formula  symmetry  theory  remark  formation energy referenced to the Cmcm phases of CsNaTiO3 and RbNaTiO3 [meV per atom]
CsRbNa2Ti2O6  Amm2, #38  PBEsol  doubtful: the cell and its end members may not have kept one structure  2.044